| Formula | Symmetry | Theory | Result |
|---|---|---|---|
| Ti3W3Al2C4 | P3m1 | DFT (PBEsol) | lowest q = 0 optical phonon frequency ν_opt (minus sign if imaginary) 58.23 cm⁻¹; phonon-limited in-plane resistivity ρab at 300 K 47.12 μΩ-cm; c-axis electron-phonon resistivity at 300 K 544.4 μΩ-cm; EPC constant λ 0.450; electronic MFP λe (T = 300 K) 3.176 nm |
| Mg₃Zn₂Se₅ | I-4m2, No. 119 | r2SCAN meta-GGA | lowest q = 0 optical phonon frequency ν_opt (minus sign if imaginary) 46.45 cm⁻¹; mean electronic dielectric constant ε∞ 5.004; orientationally averaged refractive index in the long-wavelength limit 2.237 |